{"compound": "YHfNi2Al4", "space_group": "Amm2, #38", "method": "r²SCAN", "E_f [eV per atom]": -0.64}
{"compound": "Ac2ZnMnO6", "space_group": "C2/m, #12", "method": "r2SCAN+U", "mean atomic volume [Å3/atom]": 12.3}
{"compound": "Gd2CI", "space_group": "P63/mmc, #194", "method": "r²SCAN", "free-carrier plasma frequency [eV]": 2.19, "Fermi-surface rms average of vF [×10⁵ m/s]": 4.05, "ρλ [×10⁻¹⁶ Ω m²]": 45.8, "plasma frequency along the direction where it is lowest [eV]": 1.24, "maximum plasma energy ħω_p [eV]": 2.53, "ρλ product along the best axis [×10⁻¹⁶ Ω m²]": 34.8}
{"compound": "Ta6NbMo2", "space_group": "C2/m", "method": "r²SCAN", "CIE 1976 lightness": 77, "CIELAB a* (+ red, − green)": 2, "CIELAB yellow-blue coordinate b*": 1, "chroma (C*ab)": 2}
{"compound": "CoGaSn", "space_group": "F-43m, #216", "method": "r²SCAN", "Sn 5s orbital occupancy per atom": 1.3, "occupied Sn 5s band center relative to the Fermi level [eV]": -7.75, "Sn 5p orbital occupancy per atom": 2.5, "occupied Sn 5p band center relative to the Fermi level [eV]": -3.68}
{"compound": "Ca2MgNpO6", "space_group": "P21/c, #14", "method": "r2SCAN shifted to the HSE06 gap", "n(589 nm) at 4° from c": 2.01, "RI at 589 nm (along b)": 2.02, "refractive index n for 589 nm light polarised nearly normal to the b–c plane": 2.03}
{"compound": "Na3Np2SbTe6", "space_group": "C2/m, #12", "method": "HSE06", "computed min. direct gap [eV]": 1.94}
{"compound": "C9H19O4PSi", "space_group": "P21, #4", "method": "r2SCAN+rVV10", "effective mass of electrons [m_e]": 6.00}
{"compound": "CrPdAu2", "space_group": "Fm-3m, #225", "method": "r²SCAN", "maximum spin moment within an atomic sphere [μB]": 3.73}
{"compound": "KLiTiF6", "space_group": "P312, #149", "method": "r²SCAN", "K 3p orbital occupancy per atom": 6.0, "normalized first moment of the occupied K 3p projected density of states about the VBM [eV]": -8.47, "Ti 3d orbital occupancy per atom": 1.7, "normalized first moment of the occupied Ti 3d projected density of states about the VBM [eV]": -2.35, "F 2p orbital occupancy per atom": 5.6, "normalized first moment of the occupied F 2p projected density of states about the VBM [eV]": -1.12}
{"compound": "Pa2PuS3", "space_group": "C2/m, #12", "method": "r²SCAN", "mean atomic volume [Å3/atom]": 21.4}
{"compound": "RbFeOsO6", "space_group": "P312, #149", "method": "r2SCAN+U", "mean Bader charge on rubidium atoms [e]": 0.92, "mean Bader charge on iron atoms [e]": 1.94, "mean Bader charge on osmium atoms [e]": 2.94, "mean Bader charge on oxygen atoms [e]": -0.97}
{"compound": "C4H2KN3O", "space_group": "P21/c, #14", "method": "r2SCAN+SOC", "spin-splitting energy ΔE (VB) [meV]": 0.00, "valence-band spin-splitting coefficient α [eV Å]": 0.00, "spin-splitting energy ΔE (CB) [meV]": 0.00, "conduction-band spin-splitting coefficient α [eV Å]": 0.00}
{"compound": "Y4CuS2", "space_group": "Cmcm, #63", "method": "r²SCAN", "optical dielectric constant (real part, 633 nm)": -0.19, "imaginary part of the dielectric constant at a wavelength of 633 nm": 7.8}
{"compound": "Li2UGeTe4", "space_group": "P2/m, #10", "method": "r2SCAN+rVV10", "conduction-band effective mass along the [10−1] axis [m_e]": 2.5, "electron effective mass along the b axis [m_e]": 3.6, "conduction-band effective mass along the [101] axis [m_e]": 30}
{"compound": "Gd2Co3Si5", "space_group": "Ibam", "method": "r²SCAN", "maximum spin moment within an atomic sphere [μB]": 7.03, "ΔE (lowest non-altermagnetic order minus lowest altermagnetic order) [meV per magnetic atom]": -21}
{"compound": "HfNbAl2", "space_group": "P4/mmm", "method": "r²SCAN", "average Bader volume per Hf atom [Å^3]": 16.1, "average Bader volume per Nb atom [Å^3]": 19.9, "average Bader volume per Al atom [Å^3]": 17.2}
{"compound": "La4PtAl", "space_group": "P21/m", "method": "r²SCAN", "average Bader volume per La atom [Å^3]": 27.0, "average Bader volume per Pt atom [Å^3]": 34.5, "average Bader volume per Al atom [Å^3]": 35.2}
{"compound": "Pb2Mn2CrO9", "space_group": "P-1, #2", "method": "r2SCAN+U", "Curie–Weiss θ [K]": 55}
{"compound": "Ag2BO2F", "space_group": "Cmcm", "method": "r²SCAN", "mean atomic volume [Å3/atom]": 15.0}
{"compound": "Er2OS2", "space_group": "P21/c, #14", "method": "HSE06", "remark": "4f levels left out", "computed min. direct gap [eV]": 3.72}
{"compound": "C8H12O3", "space_group": "P-1", "method": "r2SCAN+SOC", "spin-splitting energy ΔE (VB) [meV]": 0.00, "valence-band spin-splitting coefficient α [eV Å]": 0.00, "spin-splitting energy ΔE (CB) [meV]": 0.00, "conduction-band spin-splitting coefficient α [eV Å]": 0.00}
{"compound": "La2YIn9", "space_group": "P4/mmm, #123", "method": "r²SCAN", "optical dielectric constant (real part, 633 nm)": -19, "imaginary part of the dielectric constant at a wavelength of 633 nm": 25}
{"compound": "Rb2PaI4Br2", "space_group": "C2/m, #12", "method": "HSE06", "computed min. direct gap [eV]": 3.27}
{"compound": "Zn2Pt3O8", "space_group": "C2/m", "method": "r²SCAN", "remark": "elastically unstable", "single-crystal elastic constant C44 [GPa]": 72.2, "single-crystal elastic constant C55 [GPa]": 59.4, "single-crystal elastic constant C66 [GPa]": 1.3, "single-crystal elastic constant C15 [GPa]": 21.1, "single-crystal elastic constant C25 [GPa]": -13.1, "single-crystal elastic constant C35 [GPa]": -5.9}
{"compound": "CaPtO3", "space_group": "Pnma, #62", "method": "r²SCAN", "electron DOS effective mass [m_e]": 4.5, "conduction-band effective DOS at 300 K [per cm³]": 2.4e+20, "energy offset of the second conduction band from the first [eV]": 0.00, "hole effective mass mh* [m_e]": 2.5, "valence-band density-of-states effective mass [m_e]": 4.2, "NV (300 K) [per cm³]": 2.1e+20}
{"compound": "W2MoTe6", "space_group": "P3m1, #156", "method": "r2SCAN+rVV10", "ΔE(VB1–VB2) [eV]": 0.10}
{"compound": "Ce2O(AsO4)2", "space_group": "Cmce", "method": "r²SCAN", "electron effective mass along c [m_e]": 24, "effective mass of electrons along the crystallographic a axis [m_e]": 32}
{"compound": "W3RuIr2", "space_group": "P4/mmm, #123", "method": "r²SCAN", "density of states at the Fermi level [per eV per atom]": 0.58}
{"compound": "RbTl2PaCl8", "space_group": "P2/m, #10", "method": "r2SCAN+rVV10", "electron DOS effective mass [m_e]": 23, "conduction-band effective DOS at 300 K [per cm³]": 2.7e+21, "energy offset of the second conduction band from the first [eV]": 0.20, "hole effective mass mh* [m_e]": 7.3, "valence-band density-of-states effective mass [m_e]": 9.8, "NV (300 K) [per cm³]": 7.7e+20}
{"compound": "Ti6In2S", "space_group": "P-62m, #189", "method": "r²SCAN", "G [GPa]": 49.6, "elastic modulus (E) [GPa]": 130, "lateral contraction ratio ν": 0.31, "ρ [g/cm3]": 5.84, "B [GPa]": 117, "Ranganathan–Ostoja-Starzewski anisotropy index": 1.0}
{"compound": "BaPr2FeS5", "space_group": "I4/mcm, #140", "method": "r²SCAN", "hole effective mass in the ab plane [m_e]": 4.0, "mh* (∥ c) [m_e]": 3.3}